DFT results

free pair of neutral nitrogen and magnesium atoms, lowest electronic state found, spin-unrestricted; scalar-relativistic r2SCAN; net number of unpaired spins (0.7 Å apart): 1; net number of unpaired spins (0.8 Å apart): 1; net number of unpaired spins (0.9 Å apart): 1; net number of unpaired spins (1 Å apart): 1; net number of unpaired spins (1.1 Å apart): 1; net number of unpaired spins (1.2 Å apart): 1
free pair of neutral iron and gallium atoms, lowest electronic state found, spin-unrestricted; scalar-relativistic LDA (remark: unlike r2SCAN's); net number of unpaired spins (1.2 Å apart): 1
an isolated pair of neutral N and Mn atoms, lowest electronic state found, spin-unrestricted; scalar-relativistic CCSD(T) (remark: unlike r2SCAN's); net number of unpaired spins (0.125 Å apart): 0.00; net number of unpaired spins (0.15 Å apart): 0.00; net number of unpaired spins (0.5 Å apart): 0.00
free pair of neutral zirconium and mercury atoms, lowest electronic state found, spin-unrestricted; scalar-relativistic r2SCAN; net number of unpaired spins (2.6 Å apart): 4; net number of unpaired spins (2.8 Å apart): 4
free pair of neutral beryllium and sulfur atoms, lowest electronic state found, spin-unrestricted; scalar-relativistic CCSD(T) (remark: less sure, as one determinant describes the pair poorly; unlike r2SCAN's); net number of unpaired spins (0.07 Å apart): 0.00
an isolated pair of neutral Fe and Br atoms, lowest electronic state found, spin-unrestricted; scalar-relativistic ωB97M-V (remark: unlike r2SCAN's); net number of unpaired spins (0.4 Å apart): 1; net number of unpaired spins (1 Å apart): 1
free pair of neutral aluminum and krypton atoms, lowest electronic state found, spin-unrestricted; scalar-relativistic r2SCAN; net number of unpaired spins (3 Å apart): 1; net number of unpaired spins (3.25 Å apart): 1
an isolated pair of neutral Fe and Sr atoms, lowest electronic state found, spin-unrestricted; scalar-relativistic r2SCAN; net number of unpaired spins (0.8 Å apart): 0.00; net number of unpaired spins (0.9 Å apart): 0.00; net number of unpaired spins (1 Å apart): 0.00; net number of unpaired spins (1.1 Å apart): 0.00; net number of unpaired spins (1.2 Å apart): 0.00; net number of unpaired spins (1.3 Å apart): 0.00